Compound; Space group; Case; Functional; Result
KIrBr₂F₄; C2/c, #15; -; DFT-r2SCAN; "highest magnetic moment on any atom 0.76 Bohr magnetons; saturation magnetization 0.00 T; ferromagnetic stabilization energy relative to the lowest competing magnetic order -12 meV per magnetic atom"
KLiMn₂Si₄O₁₂; C2, #5; -; r2SCAN+U; heat of formation -2.75 eV/atom
CaMgNiH₄; P2₁3, #198; -; r2SCAN+rVV10; "shear modulus μ 33 GPa; tensile modulus 82 GPa"
FeVO3; R-3; gap: HSE06, wavelength: 589, thickness: 500; r2SCAN+U with independent particles and HSE06's gap, at long wavelengths; "static refractive index in the independent-particle approximation 2.60; IPA birefringence Δn(0) in the static limit 0.115"